formula	space group	system	method	remark	result	experiment
lithium carbide (LiC6)	P6/mmm, no. 191	(10-10)-oriented surface, thickness t = 11.2 Å	PBE	-	DOS within ~0.2 eV of E_F 0.275 states/eV per atom	-
hafnium titanium carbide (Hf2TiC3)	I4/mmm, no. 139	-	r2SCAN+rVV10	-	DOS within ~0.2 eV of E_F 0.123 states/eV per atom	-
Pd6GeSi2	P-62m, no. 189	-	r2SCAN+rVV10	-	DOS within ~0.2 eV of E_F 0.225 states/eV per atom	-
cobalt nickel silicide (CoNiSi2)	Pmn2_1, no. 31	-	r²SCAN	-	DOS within ~0.2 eV of E_F 0.310 states/eV per atom	-
nickel monosilicide (NiSi)	-	(001) thin film, approximately 11 Å thick, with Pt on the outermost Ni sites	PBE	-	DOS within ~0.2 eV of E_F 0.325 states/eV per atom	-
zirconium platinum silicide (ZrPtSi2)	Pmn2_1, no. 31	(100)-oriented surface, thickness t = 6.1 Å	rev-vdW-DF2	-	DOS within ~0.2 eV of E_F 0.499 states/eV per atom	-
RhCo2	P-3m1	(10-10) surface, 6.8 Å film	PBEsol	-	DOS within ~0.2 eV of E_F 1.384 states/eV per atom; spin polarization P close to the Fermi level -43.24 %; largest on-site spin moment 1.999 Bohr magnetons	-
hexagonal molybdenum phosphide	-	-	LDA	-	DOS within ~0.2 eV of E_F 0.383 states/eV per atom; mean Fermi velocity ⟨v_F⟩ 6.322 10⁵ m/s	-
ordered Ni2Ge0.5Si0.5	-	(010) thin film, thickness t ≈ 10 Å (ordered-cell indices), Ti substitution at the outermost Ge sites	LDA	-	DOS within ~0.2 eV of E_F 0.673 states/eV per atom	-
(001)-oriented Hf2ZrCN2 surface	I4/mmm, no. 139	thickness t = 6.9 Å	PBE	-	DOS within ~0.2 eV of E_F 0.256 states/eV per atom	-
intermetallic CoNi	Fd-3m, no. 227	-	rev-vdW-DF2	-	DOS within ~0.2 eV of E_F 1.073 states/eV per atom; spin polarization P close to the Fermi level -71.65 %; largest on-site spin moment 1.583 Bohr magnetons	CoNi (Fm-3m): ordered moment 1.8 μB (for Co, neutron diffraction)
indium (In)	R-3m, no. 166	(10-11)-oriented surface, thickness t = 8.6 Å	r2SCAN+D3(BJ)	doubtful	DOS within ~0.2 eV of E_F 0.476 states/eV per atom	-